Within r2SCAN+SOC, the Ca₄PBr₅ (010) surface (space group C2/m) (film thickness 6.2 Å) is found to have an ionization energy of 4.22 eV.

A neutral O interstitial defect (Oᵢ) in FrCu₃S₂ (space group P3̄m1) (36-site supercell) was studied in HSE, where its computed largest energy gap near the Fermi level equals 1.516 eV, its computed occupied-unoccupied gap equals 0.000 eV, its net μ_spin per cell equals 2 μB and its max. atomic spin moment m_s equals 0.472 μB.